Simulation summary

At the PBEsol level, Ni2Te3 in R-3 shows an average volume per atom of 20.4 Å^3/atom.

At the PBEsol level, Sc<sub>4</sub>BiS<sub>3</sub> (scandium bismuth sulfide) in I4/mmm, no. 139 (uniaxial strain ∥ [110]: -1%) shows an average volume per atom of 19.5 Å^3/atom.

At the LDA level, face-centered cubic Ar shows an average volume per atom of 30.0 Å^3/atom.

At the r2SCAN level, CaAuGa6 in P4/mmm (at 5 GPa) shows an average volume per atom of 18.2 Å^3/atom.

According to PET-OMat-S (machine-learned potential), ordered ZrNiSi<sub>0.75</sub>Ge<sub>0.25</sub> in Pm, no. 6 has an average volume per atom of 15.2 Å^3/atom.

At the PET-OMat-S (machine-learned potential) level, WHf<sub>3</sub>O<sub>8</sub> (tungsten hafnium oxide) in Immm, no. 71 shows an average volume per atom of 12.6 Å^3/atom.

According to PBEsol, LaMnNSi in P4/nmm, no. 129 (uniaxial strain ∥ [001]: -2.4%) has an average volume per atom of 15.1 Å^3/atom.

At the MACE-MPA-0 (machine-learned potential) level, ScIrFeB<sub>2</sub> (scandium iridium iron boride) in I-4m2, no. 119 shows an average volume per atom of 11.4 Å^3/atom.

At the GFN1-xTB (tight binding) level, CSi<sub>5</sub> in P2/c, no. 13 shows an average volume per atom of 17.8 Å^3/atom.

At the r2SCAN level, Cs2OsCl2Br4 in I4/mmm shows an average volume per atom of 33.9 Å^3/atom.

According to PBEsol, BaVNiP<sub>2</sub> (barium vanadium nickel phosphide) in I-4m2, no. 119 has an average volume per atom of 18.7 Å^3/atom.

At the r2SCAN+D3(BJ) level, VS<sub>2</sub> (vanadium sulfide) in P6<sub>3</sub>/mmc, no. 194 shows an average volume per atom of 16.7 Å^3/atom.

According to HSE06, ordered KInI<sub>0.5</sub>Br<sub>2.5</sub> in P1, no. 1 has an average volume per atom of 38.8 Å^3/atom.

According to SevenNet-0 (machine-learned potential), BiO<sub>8</sub>SbSrZr in Cm, no. 8 has an average volume per atom of 14.5 Å^3/atom.

At the SOGGA level, ordered CdSnP<sub>0.5</sub>Sb<sub>1.5</sub> in C2, no. 5 (+1.2% isotropic strain within the (001) plane) shows an average volume per atom of 31.6 Å^3/atom.

At the LDA level, C<sub>4</sub>F<sub>6</sub> in R-3m, no. 166 (pressure: 3 GPa) shows an average volume per atom of 10.4 Å^3/atom.

According to vdW-DF2, ordered Mg<sub>0.5</sub>Cd<sub>0.5</sub>Pd<sub>2</sub>Ga in P4/mmm, no. 123 has an average volume per atom of 17.5 Å^3/atom.

According to r2SCAN, the Ni-Co-Al compound Ni<sub>3</sub>Co<sub>4</sub>Al in P4/mmm, no. 123 has an average volume per atom of 11.0 Å^3/atom.

At the PBEsol level, Ba3Mn2FeO9 in P3m1 shows an average volume per atom of 11.8 Å^3/atom.

According to HSE06, Pb<sub>3</sub>Cd<sub>2</sub>S<sub>5</sub> (lead cadmium sulfide) in I4/mmm, no. 139 (+1.5% isotropic strain within the (100) plane) has an average volume per atom of 24.7 Å^3/atom.

According to PBEsol, ordered Zr<sub>2</sub>Te<sub>2.5</sub>S<sub>0.5</sub> in C2/m, no. 12 (+1.5% isotropic strain within the (010) plane) has an average volume per atom of 25.9 Å^3/atom.

According to PBEsol, ordered Mg<sub>0.5</sub>Zn<sub>0.5</sub>O in R3m, no. 160 has an average volume per atom of 11.8 Å^3/atom.

At the PBEsol level, Ge<sub>4</sub>PbSi<sub>10</sub>Sn in Amm2, no. 38 (+0.75% isotropic strain within the (010) plane) shows an average volume per atom of 22.7 Å^3/atom.

According to PBEsol, Ni<sub>5</sub>PtSi<sub>3</sub> (nickel platinum silicide) in Amm2, no. 38 (remark: doubtful: it relaxed to a cell whose proportions differ from the given one's by over 8%) has an average volume per atom of 11.6 Å^3/atom.